First-principles data

amorphous In-Ga-Zn oxide (In:Ga:Zn = 1:4:1), Ga atom (bonded to 4 O; 2.54 Å from the defect) at interstitial H (charge +1; as a hydroxyl; nearest metals Ga at 2.3 Å, Zn at 2.5 Å, Ga at 2.5 Å, Ga at 2.5 Å and Zn at 2.8 Å) by r2SCAN (remark: such values missed their lab check; a learned potential made the glass) => ⁷¹Ga quadrupole coupling C_Q (eQV_zz/h) 16.1 MHz, EFG asymmetry parameter η 0.42
amorphous InGaZnO4 of low density (4.75 g/cm³), Ga atom (bonded to 4 O at 1.81 to 1.91 Å) (the lower in coupling of 2 such), defect-free, quenched sample 2 by HSE06 on r²SCAN geometries (remark: such values missed their lab check; a learned potential made the glass) => ⁷¹Ga quadrupole coupling C_Q (eQV_zz/h) -14.3 MHz
amorphous In-Ga mixed oxide with a molar In-to-Ga ratio of 1:5, Ga atom (bonded to 6 O at 1.88 to 2.07 Å), defect-free, melt-quenched sample 1 by r²SCAN with semicore states (remark: such values missed their lab check; a learned potential made the glass) => ⁷¹Ga quadrupole coupling C_Q (eQV_zz/h) -10.4 MHz
amorphous In-Ga-Zn oxide (In:Ga:Zn = 1:3:2), Ga atom (bonded to 5 O at 1.89 to 2.03 Å), defect-free, quenched sample 1 by r2SCAN (remark: such values missed their lab check; a learned potential made the glass; the sign means little, as η is near 1) => ⁷¹Ga quadrupole coupling C_Q (eQV_zz/h) 13.8 MHz, EFG asymmetry parameter η 0.98
amorphous phase of In-Ga-Zn-O with 2:1:1 cation stoichiometry, Ga atom (bonded to 4 O; 3.19 Å from the defect) at interstitial H (charge -1; as a hydroxyl; nearest metals In at 2.5 Å, Zn at 2.5 Å, In at 2.6 Å, In at 2.6 Å and Zn at 2.7 Å) by LAK on r²SCAN geometries (remark: such values missed their lab check; a learned potential made the glass; metals trap two of the electrons, and in HSE06 such forms are almost never as stable as charge +1; the sign means little, as η is near 1) => ⁷¹Ga quadrupole coupling C_Q (eQV_zz/h) 6.1 MHz
amorphous phase of In-Ga-Zn-O with 1:2:1 cation stoichiometry, Ga atom (bonded to 4 O; 3.92 Å from the defect) at interstitial H (charge +1; as a hydroxyl; nearest metals Ga at 2.4 Å, In at 2.6 Å, In at 2.7 Å, In at 2.9 Å and In at 3.0 Å) by r2SCAN (remark: such values missed their lab check; a learned potential made the glass) => ⁷¹Ga quadrupole coupling C_Q (eQV_zz/h) -10.4 MHz, EFG asymmetry parameter η 0.84
amorphous phase of In-Ga-Zn-O with 4:2:3 cation stoichiometry, Ga atom (bonded to 4 O; 2.96 Å from the defect) at interstitial H (charge -1; as H on metal; nearest metals In at 1.7 Å, In at 2.1 Å, Zn at 2.9 Å, Ga at 3.0 Å and In at 3.1 Å) by HSE06 on r²SCAN geometries (remark: such values missed their lab check; a learned potential made the glass; usually not the lowest form at this charge) => ⁷¹Ga quadrupole coupling C_Q (eQV_zz/h) 19.0 MHz
amorphous Ga-Zn mixed oxide with a molar Ga-to-Zn ratio of 1:5, Ga atom (bonded to 4 O; 3.33 Å from the defect) at interstitial H (charge -1; as a hydroxyl; nearest metals Zn at 2.5 Å, Zn at 2.6 Å, Zn at 2.7 Å, Zn at 3.0 Å and Zn at 3.0 Å) by r2SCAN (remark: such values missed their lab check; a learned potential made the glass; it may ionize in a larger cell; metals trap two of the electrons, and in HSE06 such forms are almost never as stable as charge +1) => ⁷¹Ga quadrupole coupling C_Q (eQV_zz/h) 13.5 MHz, EFG asymmetry parameter η 0.89
non-crystalline Ga₂O₃, Ga atom (bonded to 4 O at 1.80 to 1.85 Å), defect-free, melt-quenched sample 2 by r2SCAN (remark: such values missed their lab check; a learned potential made the glass) => ⁷¹Ga quadrupole coupling C_Q (eQV_zz/h) 19.5 MHz, EFG asymmetry parameter η 0.85
amorphous In-Ga oxide (In:Ga = 1:2), Ga atom (bonded to 4 O; 3.70 Å from the defect) at an O vacancy (charge 0; the missing O was bonded to 1 In and 2 Ga; nearest metals Ga at 1.6 Å, Ga at 1.8 Å, In at 2.2 Å, Ga at 3.2 Å and Ga at 3.5 Å) by HSE06 on r²SCAN geometries (remark: such values missed their lab check; a learned potential made the glass) => ⁷¹Ga quadrupole coupling C_Q (eQV_zz/h) -16.4 MHz
amorphous In-Ga-Zn oxide (In:Ga:Zn = 1:1:2), Ga atom (bonded to 4 O; 1.94 Å from the defect) at an O vacancy (charge +2; the missing O was bonded to 2 Ga and 1 Zn; nearest metals Ga at 1.7 Å, Zn at 1.9 Å, Ga at 1.9 Å, Zn at 3.3 Å and In at 3.3 Å) by r2SCAN (remark: such values missed their lab check; a learned potential made the glass; the structure isn't a minimum in HSE06; includes a lasting rearrangement of the glass) => ⁷¹Ga quadrupole coupling C_Q (eQV_zz/h) 12.3 MHz, EFG asymmetry parameter η 0.85
amorphous In-Ga mixed oxide with a molar In-to-Ga ratio of 1:1, Ga atom (bonded to 4 O; 3.73 Å from the defect) at an O vacancy (charge +2; the missing O was bonded to 4 In; nearest metals In at 2.1 Å, In at 2.2 Å, In at 2.5 Å, In at 2.7 Å and Ga at 3.7 Å) by r2SCAN (remark: such values missed their lab check; a learned potential made the glass) => ⁷¹Ga quadrupole coupling C_Q (eQV_zz/h) -6.9 MHz, EFG asymmetry parameter η 0.13
amorphous In-Ga-Zn oxide (In:Ga:Zn = 1:3:6), Ga atom (bonded to 4 O at 1.82 to 1.86 Å), defect-free, quenched sample 2 by HSE06 on r²SCAN geometries (remark: such values missed their lab check; a learned potential made the glass) => ⁷¹Ga quadrupole coupling C_Q (eQV_zz/h) 12.0 MHz
amorphous Ga-Zn oxide (Ga:Zn = 2:1), Ga atom (with a share of the trapped electrons; neighbours O at 1.94, 1.97, 1.97 and 2.09 Å; nearest metal Ga at 2.41 Å; 2.52 Å from the defect) at interstitial H (charge -1; as a hydroxyl; nearest metals Ga at 2.5 Å, Ga at 2.5 Å, Zn at 2.9 Å, Ga at 3.0 Å and Ga at 3.2 Å) by HSE06 on r²SCAN geometries (remark: such values missed their lab check; a learned potential made the glass; metals trap two of the electrons, and in HSE06 such forms are almost never as stable as charge +1; includes a lasting rearrangement of the glass; the sign means little, as η is near 1) => ⁷¹Ga quadrupole coupling C_Q (eQV_zz/h) 29.5 MHz, EFG asymmetry parameter η 0.98
amorphous phase of In-Ga-Zn-O with 2:1:3 cation stoichiometry, Ga atom (bonded to 4 O; to 5 O without the defect; 3.86 Å from the defect) at interstitial H (charge +1; as a hydroxyl; nearest metals Zn at 2.4 Å, Zn at 2.4 Å, In at 2.7 Å, In at 2.8 Å and In at 2.8 Å) by r2SCAN (remark: such values missed their lab check; a learned potential made the glass) => ⁷¹Ga quadrupole coupling C_Q (eQV_zz/h) -10.8 MHz, EFG asymmetry parameter η 0.47